DFT results

compound; space group; functional; magnetic moment [μB per atom]
NaPb2BiS4; P2/m, #10; r²SCAN+rVV10; 0.00